First-principles data

Within DFT (r2SCAN), the (121) surface of orthorhombic-I ZrO2 (Pbca) (ending in O over 4 O, from the bulk band edges) is found to have an electron affinity χ of 3.1 eV. Measurements on ZrO2 (phase not stated) find an electron affinity of 2.4 eV. Within DFT (r2SCAN), the (010) face of La2MoN4 (P21/c) (N-terminated, with La and LaN2 beneath, from the bulk band edges) is found to have an electron affinity χ of 1.4 eV.